The H-N pair (interstitial H and interstitial N) in Cu in Fm-3m (108-site supercell) was studied in r²SCAN (remark: not checked against measurements), where its Eb of the most stable configuration found (Eb > 0 for attraction) equals 0.005 eV.
Within RPBE on r²SCAN+rVV10 geometries, one rhodium adatom on unsupported graphene with a 555–777 reconstructed divacancy (remark: the same calculation in r2SCAN+rVV10 missed its lab check) is found to have an Eb at the lowest-energy site, relative to the free atom (positive = bound) of 2.34 eV, an energy at the top of the pass-through barrier, relative to the atom far from the sheet of 1.33 eV, a most favourable site energy, adatom on the perfect sheet taken as zero of -1.43 eV and an energy relative to an adatom on the pristine sheet at the transition state for passing through of 2.23 eV.
Within PBEsol on rescaled r²SCAN geometries, the defect pair of interstitial hydrogen and off-center fluorine substituting for aluminum in Al (aluminium) in Fm-3m, #225 (108-atom host supercell, solutes separated by 3.05 Å, no host atom adjacent to both, 3 aluminum atoms around F and 3 around H) (remark: not checked against measurements; takes r2SCAN's k-mesh correction, which is too large for this functional; may include binding to the vacancy beside F; the interaction reaches far, so further shells and periodic images may matter) is found to have a binding energy (positive for attraction) of 0.345 eV.
Within PBEsol on rescaled r²SCAN geometries, a pair of O atoms occupying interstitial sites in Ru (elemental ruthenium) in P6_3/mmc, #194 (96 atoms in the defect-free supercell) (remark: not checked against measurements; the interaction reaches far, so further shells and periodic images may matter) is found to have an Eb of the most stable configuration found (Eb > 0 for attraction) of 0.418 eV.
one Al atom on free-standing monolayer 1T-HfSe2 with two Se vacancies, one in each face and as close as they can be was studied in r²SCAN+rVV10 (remark: this method missed its lab check; the empty opening is metastable), where its Eb at the lowest-energy site, relative to the free atom (positive = bound) equals 3.03 eV, its energy at the top of the pass-through barrier, relative to the atom far from the sheet equals -2.47 eV, its energy at the most stable site relative to bulk Al equals 0.71 eV, its ΔETS for passing through the sheet (ref. bulk Al) equals 1.27 eV, its most favourable site energy, adatom on the perfect sheet taken as zero equals -0.76 eV and its energy relative to an adatom on the pristine sheet at the transition state for passing through equals -0.20 eV.
Within rev-vdW-DF2 on r²SCAN+rVV10 geometries, 1H-MoSe2 monolayer, free-standing, with one top-side Se point vacancy and one Co atom (remark: the same calculation in r2SCAN+rVV10 missed its lab check) is found to have an Eb at the lowest-energy site, relative to the free atom (positive = bound) of 3.99 eV, an energy at the top of the pass-through barrier, relative to the atom far from the sheet of -1.87 eV, a most favourable site energy, adatom on the perfect sheet taken as zero of -1.66 eV and an energy relative to an adatom on the pristine sheet at the transition state for passing through of 0.46 eV.
single Nb atom on free-standing ML h-BN with an B-rich 5-7 tilt grain boundary (B-B bonds, misorientation 21.8°) was studied in rev-vdW-DF2 on r²SCAN+rVV10 geometries (remark: the same calculation in r2SCAN+rVV10 missed its lab check), where its Eb at the lowest-energy site, relative to the free atom (positive = bound) equals 1.58 eV, its energy at the top of the pass-through barrier, relative to the atom far from the sheet equals 0.62 eV, its most favourable site energy, adatom on the perfect sheet taken as zero equals -0.55 eV and its energy relative to an adatom on the pristine sheet at the transition state for passing through equals 1.65 eV.